Within DFT (PBEsol), silver atoms randomly occupying rhodium lattice sites in Rh (Fm-3m) (2.9 per 100 lattice sites) is found to have a density of states at the Fermi level of 1.2 states/(eV atom).
Titanium atoms randomly occupying tungsten lattice sites in W (Im-3m) (3.0 per 100 lattice sites) was studied in LDA on PBEsol geometries, where its density of states at the Fermi level equals 0.42 states/(eV atom).
Sulfur atoms randomly occupying silicon lattice sites in titanium silicide TiSi2 (Fddd) (2.9 per 100 lattice sites, or 4% of the Si sites) was studied in DFT (PBEsol), where its density of states at the Fermi level equals 0.32 states/(eV atom).
Within RPBE on rescaled r²SCAN geometries, a free-standing 1.07 nm thick (111) film of ScAl (Pm-3m) (11 atomic layers, both faces Al-terminated) is found to have a density of states at the Fermi level of 0.614 states/(eV atom).
Within LDA on PBEsol geometries, nickel atoms randomly occupying ruthenium lattice sites in Ru (P63/mmc) (12.0 per 100 lattice sites) is found to have a density of states at the Fermi level of 0.89 states/(eV atom).
Within DFT (r2SCAN), a suspended (112)-oriented film, 0.68 nm in thickness, of niobium arsenide NbAs (I41md) (6 atomic layers, unlike faces with the top one Nb-terminated, with 3.2 O atoms/nm² adsorbed in an ordered layer on the top face) (remark: magnetic here, unlike the bulk, perhaps spuriously; functionals differ widely on its moments) is found to have a DOS(EF) normalised by the number of atoms in the conductor of 0.110 states/(eV atom).
Within DFT (PBEsol), cobalt atoms randomly occupying aluminum lattice sites in Al (Fm-3m) (2.9 per 100 lattice sites, begun with parallel moments) is found to have a density of states at the Fermi level of 0.40 states/(eV atom).
Ruthenium atoms randomly occupying aluminum lattice sites in Al-Sc compound Al3Sc (Pm-3m) (2.9 per 100 lattice sites, or 4% of the Al sites) was studied in r²SCAN on PBEsol geometries, where its density of states at the Fermi level equals 0.35 states/(eV atom).
Within PBEsol on rescaled r²SCAN geometries, a free-standing 0.87 nm diameter [110] nanowire of Mo3Si (Pm-3n) (28 atoms per repeat, as Mo21Si7) is found to have a density of states at the Fermi level of 0.425 states/(eV atom).
Within DFT (PBEsol), chlorine atoms randomly occupying silicon lattice sites in nickel silicide NiSi2 (Fm-3m) (2.9 per 100 lattice sites, or 4% of the Si sites) (remark: many defects may have changed form on relaxing) is found to have a density of states at the Fermi level of 0.29 states/(eV atom).
Within r²SCAN on PBEsol geometries, cobalt atoms randomly occupying silicon lattice sites in cobalt silicide CoSi (P213) (3.1 per 100 lattice sites, or 6% of the Si sites, begun with parallel moments) (remark: this functional tends to overestimate metals' moments) is found to have a density of states at the Fermi level of 0.35 states/(eV atom).
Within DFT (r2SCAN), a suspended (110)-oriented film, 1.91 nm in thickness, of zirconium silicide ZrSi2 (Cmcm) (32 atomic layers, both faces Si-terminated and cut 0.37 Å above the next Si layer) is found to have a density of states at the Fermi level of 0.227 states/(eV atom).
Within PBEsol on rescaled r²SCAN geometries, a freestanding [010]-oriented nanowire, 0.6 nm in diameter, of Cu-Al compound Cu3Al (Pmmn) (with the a axis shorter than b, 12 atoms per repeat, as Al3Cu9) (remark: partly reconstructed from the ideal cut) is found to have a density of states at the Fermi level of 0.489 states/(eV atom).
Within LDA on PBEsol geometries, ruthenium atoms randomly occupying copper lattice sites in Cu-Al compound CuAl2 (I4/mcm) (2.9 per 100 lattice sites, or 9% of the Cu sites) is found to have a density of states at the Fermi level of 0.35 states/(eV atom).
Within DFT (r2SCAN), a suspended (110)-oriented film, 2.94 nm in thickness, of molybdenum silicide MoSi2 (I4/mmm) (13 atomic layers, with 5.6 O atoms/nm² adsorbed in an ordered layer on the top face) is found to have a DOS(EF) normalised by the number of atoms in the conductor of 0.163 states/(eV atom).
Within DFT (PBEsol), amorphous Ta60N15O25 (melt-quenched) (remark: a learned potential made the glass) is found to have a density of states at the Fermi level of 0.44 states/(eV atom).